First-principles data

When Nb3V3Al2 (I4mm, #107) is calculated with r²SCAN, the average DOS within approximately ±0.4 eV of the Fermi level is 0.750 states/eV per atom, the highest Γ-point phonon frequency of the simulation cell is 342.7 1/cm and the ΔE_mix vs. P4/mmm V3Al and P4/mmm Nb3Al is 50.13 meV/atom.

When Sb6GaP3As4 (R3m, #160) (at the lattice parameters of In6GaP3As4) is calculated with r²SCAN, the average DOS within approximately ±0.4 eV of the Fermi level is 0.425 states/eV per atom.

When SbP3 (P1, #1) is calculated with rVV10, the average DOS within approximately ±0.4 eV of the Fermi level is 0.225 states/eV per atom and the highest Γ-point phonon frequency of the simulation cell is 389.4 1/cm.

We ran vdW-DF2 on Ag2CuSbSe4 (I-42m, #121) and found that its average DOS within approximately ±0.4 eV of the Fermi level is 0.672 states/eV per atom.

When theta-MnN is calculated with r2SCAN+rVV10, the average DOS within approximately ±0.4 eV of the Fermi level is 0.300 states/eV per atom and the largest atomic spin magnetic moment is 3.419 Bohr magnetons. Measurements on MnN (θ, tetragonally distorted rocksalt, I4/mmm) find an ordered moment of 3.3 μB (for Mn, 298 K, neutron powder diffraction).

When BaSr2MgO (P4/mmm, #123) is calculated with LAK, the average DOS within approximately ±0.4 eV of the Fermi level is 0.614 states/eV per atom.

We ran r²SCAN on Hf3ZrB4 (Cm, #8) and found that its average DOS within approximately ±0.4 eV of the Fermi level is 0.507 states/eV per atom, its highest Γ-point phonon frequency of the simulation cell is 605.4 1/cm and its ΔE_mix vs. Cmcm HfB and Cmcm ZrB is 3.003 meV/atom.

When TaNb5C6 (P-6) is calculated with rSCAN, the average DOS within approximately ±0.4 eV of the Fermi level is 0.491 states/eV per atom.

We ran r2SCAN+D3(BJ) on Ba4ZnCd (P2/m, #10) and found that its average DOS within approximately ±0.4 eV of the Fermi level is 0.934 states/eV per atom.

When L10 MnNi (P4/mmm) is calculated with PBEsol (remark: doubtful: it relaxed to a cell whose proportions differ from the given one's by over 8%), the average DOS within approximately ±0.4 eV of the Fermi level is 1.074 states/eV per atom, the highest Γ-point phonon frequency of the simulation cell is 272.1 1/cm and the largest atomic spin magnetic moment is 2.708 Bohr magnetons.

When WTiSe3Te (P3m1) (-3% biaxial strain in the (0001) plane) is calculated with optB88-vdW, the average DOS within approximately ±0.4 eV of the Fermi level is 0.457 states/eV per atom.

We ran r2SCAN-L on Pt5S3Se5Te2 (P3m1) (-2% biaxial strain in the (0001) plane) and found that its average DOS within approximately ±0.4 eV of the Fermi level is 0.226 states/eV per atom.

When YSc3Al4Pb4 (Cm, #8) is calculated with PBEsol, the average DOS within approximately ±0.4 eV of the Fermi level is 0.452 states/eV per atom.

When In6N3PAs2 (P31m, #157) (pressure: 8 GPa) is calculated with r2SCAN+D3(BJ)-ATM, the average DOS within approximately ±0.4 eV of the Fermi level is 0.119 states/eV per atom.

We ran vdW-DF2 on HfPt2Au (I4/mmm) and found that its average DOS within approximately ±0.4 eV of the Fermi level is 0.339 states/eV per atom.

When MgMn2O3 (Immm, #71) (at the lattice parameters of MgCu2O3) is calculated with PBEsol, the average DOS within approximately ±0.4 eV of the Fermi level is 0.340 states/eV per atom, the degree of spin polarisation around E_F is -5.68 %, the highest Γ-point phonon frequency of the simulation cell is 598.4 1/cm and the largest atomic spin magnetic moment is 3.841 Bohr magnetons.

When Hf6VMoSi4 (C2/m, #12) is calculated with PBEsol (remark: doubtful: the average over energy may be far from the value at the Fermi level itself, and can even change the other way), the average DOS within approximately ±0.4 eV of the Fermi level is 0.635 states/eV per atom.

We ran WC on CoNi2Ga (P4/mmm, #123) and found that its average DOS within approximately ±0.4 eV of the Fermi level is 1.196 states/eV per atom, its degree of spin polarisation around E_F is -64.61 % and its largest atomic spin magnetic moment is 1.299 Bohr magnetons.

When TiAg2 (P6/mmm, #191) is calculated with HSE06, the average DOS within approximately ±0.4 eV of the Fermi level is 0.644 states/eV per atom and the highest Γ-point phonon frequency of the simulation cell is 210.1 1/cm.

We ran AM05 on V2NbRu (P4/mmm, #123) and found that its average DOS within approximately ±0.4 eV of the Fermi level is 0.696 states/eV per atom.

We ran LDA on CaLa2CoNi (Pm) and found that its average DOS within approximately ±0.4 eV of the Fermi level is 1.044 states/eV per atom.

When YCuSi (Cmcm, #63) is calculated with LDA, the average DOS within approximately ±0.4 eV of the Fermi level is 0.483 states/eV per atom.

We ran r2SCAN+SOC on WFe2ScN (P4/mmm, #123) and found that its average DOS within approximately ±0.4 eV of the Fermi level is 0.527 states/eV per atom, its largest atomic spin magnetic moment is 2.426 Bohr magnetons and its magnitude of the largest atomic orbital magnetic moment is 0.078 Bohr magnetons.

We ran WC on Ga2Se2Te (C2/m, #12) and found that its average DOS within approximately ±0.4 eV of the Fermi level is 0.477 states/eV per atom.